A neutral Li-on-Nb antisite defect in KLi₄NbO₅ (P-1) (44-atom supercell) was studied in DFT (PBEsol), where its total spin magnetic moment of the cell equals 4 μ_B and its max. atomic spin moment ms equals 0.684 μ_B.

Within DFT-LDA, the (100) surface of Ni4As3Bi (Imm2) (7.3 Å film) (remark: doubtful: it includes the strain energy of another functional's geometry) is found to have a surface formation energy of 1.06 J m⁻².